Computed values

Compound & Symmetry & System & Functional & Remark & Result \\
\hline
reaction C6H6* → cyclo[CCHCHCHCHCH]* + H* on Si-terminated C54-TiSi2(111) precovered with 18.4 Si per nm² & - & 1.36 nm² cell & r²SCAN+rVV10//rev-vdW-DF2 & the same calculation in rev-vdW-DF2 missed its lab check on clean surfaces' barriers; the surface itself rearranges; the layer rearranges into a lower form than its reference; an adsorbed state may be short-lived; the layer is metastable; only an estimate, as no saddle converged & forward activation barrier from the adsorbed reactant 0.70 eV; reverse E$_{a}$ relative to isolated adsorbed products 1.90 eV \\
β-Si$_{3}$N$_{4}$(0001) surface with 6.0 NH$_{2}$/nm² and 6.0 NH/nm² & - & reaction N-H* + N-SiHCl2* → (N)2SiHCl* + HCl (later ligand exchange; following N-H* + SiHCl3 → N-SiHCl2* + HCl; the grafted Si is bonded to one NH of the surface), 1.50 nm² cell & rev-vdW-DF2//r²SCAN+rVV10 & not checked against measurements & reaction energy ΔE$_{r}$ to the isolated products 1.80 eV; reaction energy to separated products at the most favourable site found 1.11 eV; surface reaction energy excluding product desorption 0.93 eV; product desorption energy 0.87 eV \\
reactant complex of the gas-phase reaction MoH2Cp2 + HOSiH2OSiH2OH → MoH(OSiH2OSiH2OH)Cp2 + H2 & - & singlet; second reactant: a molecular model of a pair of neighbouring silanols; surface modeled: silica & ωB97X-D3(BJ) & - & r_Mo–H (bond cleaved in the reaction) 1.67 Å; Mo–H Mayer BO (bond cleaved in the reaction) 0.81; r_H–O (bond cleaved in the reaction) 0.98 Å; H–O Mayer BO (bond cleaved in the reaction) 0.88; Mo–O distance (bond formed in the reaction) 3.66 Å; Mo–O Mayer BO (bond made in the reaction) 0.00 \\
a free-standing (001) film of 6 cation layers cut from tetragonal (P42/nmc) ZrO2 & - & indexed on a 3.6 × 3.6 × 5.2 Å cell, with 1 NH3 taken up on each face per 26 Å² cell & PBEsol on r²SCAN+rVV10 geometries & not checked against measurements; the film left that phase as it relaxed, and what it became depends on the search; sensitive to the arrangement of H & abs(E$_{vac}$(top face) − E$_{vac}$(bottom face)) 0.03 eV \\
zircon-type HfO$_{4}$Si & - & $\mathrm{H_{i}}$–$\mathrm{H_{i}}$ pair, in its lowest form at each charge & HSE06 & not checked against measurements & minimum principal component of the elastic dipole tensor for q = 0 (positive = expansive) 1.1 eV; intermediate principal elastic dipole component, charge 0 (sign convention: positive = expansive) 3.3 eV; largest principal value of the elastic dipole tensor in charge state 0 (positive for lattice expansion) 9.1 eV \\
cubic Ni & Fm$\bar{3}$m & ferromagnetic & RPBE & - & bulk modulus from uniform scaling of the cell at fixed fractional coordinates 175 GPa \\
gaseous GeMe3(iPr) & - & name: isopropyltrimethylgermane & ωB97X-D3(BJ) & - & shortest Ge–C bond length (central atom to ligand) 1.955 Å; maximum Ge–C distance (central atom to ligand) 1.966 Å; θ$_{min}$(C–Ge–C) 109 deg; maximum C–Ge–C valence angle 110 deg \\
gaseous thd⁻ & - & singlet, anion of: the neutral radical of the 2,2,6,6-tetramethyl-3,5-heptanedionato ligand & ωB97X-D3(BJ) & - & vibrational zero-point energy 7.637 eV \\